Calculated properties

CrRhNi2 [F222], (001) in-plane biaxial strain of -1.2% by MACE-MPA-0 (machine-learned potential) → average in-plane normal stress (+ tensile, − compressive) -4.331 GPa
half-Heusler MgCuSb [F-43m], -1.5% biaxial strain in the (001) plane by PBEsol+D3(BJ) (remark: doubtful) → average in-plane normal stress (+ tensile, − compressive) -2.058 GPa
Na2CuSbS4 [Amm2], +3% biaxial strain in the (001) plane by r2SCAN meta-GGA → average in-plane normal stress (+ tensile, − compressive) 0.981 GPa
CoPt [P-3m1], +1% biaxial strain in the (0001) plane by DFT (PBEsol) → average in-plane normal stress (+ tensile, − compressive) 4.801 GPa
Ca3Au2AgTl3 [P-62m], (0001) in-plane biaxial strain of +3% by DFT (PBEsol) → average in-plane normal stress (+ tensile, − compressive) 2.189 GPa
Cu3Ag3In2 [R-3m], (10-10) in-plane biaxial strain of +1.5% by DFT (PBEsol) → average in-plane normal stress (+ tensile, − compressive) 0.833 GPa
Pb3GeO8 [P2], (001) in-plane biaxial strain of -4.5% by r2SCAN meta-GGA → average in-plane normal stress (+ tensile, − compressive) -12.28 GPa
Ba3Ni2O6 [I4/mmm], (100) in-plane biaxial strain of -2.4% by DFT (PBEsol) (remark: doubtful) → average in-plane normal stress (+ tensile, − compressive) -3.313 GPa
Sr2CuPd3P4 [P-4m2], (001) in-plane biaxial strain of +1.5% by DFT (PBEsol) → average in-plane normal stress (+ tensile, − compressive) 2.144 GPa
Pd3Si4 [C2/m], +3% biaxial strain in the (100) plane by r2SCAN meta-GGA → average in-plane normal stress (+ tensile, − compressive) 6.483 GPa
HgPb3Se2Te2 [Cmmm], +2.4% biaxial strain in the (010) plane by TPSS → average in-plane normal stress (+ tensile, − compressive) 2.490 GPa
Fe2Co [P-3m1], (0001) in-plane biaxial strain of -2.4% by r2SCAN meta-GGA → average in-plane normal stress (+ tensile, − compressive) -10.76 GPa
Ba6SnO8 [Fm-3m], -3% biaxial strain in the (001) plane by r2SCAN meta-GGA → average in-plane normal stress (+ tensile, − compressive) -5.252 GPa
FeCo2Ni [I-4m2], (001) in-plane biaxial strain of -1.6% by r2SCAN meta-GGA → average in-plane normal stress (+ tensile, − compressive) -2.534 GPa
Sb2InSn [P4/mmm], -3% biaxial strain in the (001) plane by HSE06 hybrid DFT → average in-plane normal stress (+ tensile, − compressive) -5.904 GPa
MnN [I4/mmm], (001) in-plane biaxial strain of +2% by DFT (PBEsol) → average in-plane normal stress (+ tensile, − compressive) 9.314 GPa
PdSn4 [Ccce], (001) in-plane biaxial strain of +1% by r2SCAN meta-GGA → average in-plane normal stress (+ tensile, − compressive) 0.339 GPa
Pb2ZrSnO6 [Pm], (001)-plane biaxial strain: +1.5%, cell clamped out of plane by r2SCAN meta-GGA → average in-plane normal stress (+ tensile, − compressive) 4.465 GPa
BaCa5O6 [C2/m], (001)-plane biaxial strain: +3%, cell clamped out of plane by r2SCAN meta-GGA → average in-plane normal stress (+ tensile, − compressive) 6.665 GPa
ordered In0.625Ga0.375Te [Pm], (001) in-plane biaxial strain of +0.5% by DFT-LDA → average in-plane normal stress (+ tensile, − compressive) 0.472 GPa
Co2Pt [P-3m1], +2% biaxial strain in the (0001) plane by WC → average in-plane normal stress (+ tensile, − compressive) 8.767 GPa
In4GaAsSb4 [Imm2], (001) in-plane biaxial strain of +0.8% by r2SCAN meta-GGA → average in-plane normal stress (+ tensile, − compressive) 0.510 GPa
MnS2 [P63mc], (0001) in-plane biaxial strain of -1.2% by rev-vdW-DF2 → average in-plane normal stress (+ tensile, − compressive) -0.652 GPa
Pb2YNbO6 [C2/m], (001)-plane biaxial strain: +2.4%, cell clamped out of plane by r2SCAN meta-GGA → average in-plane normal stress (+ tensile, − compressive) 7.145 GPa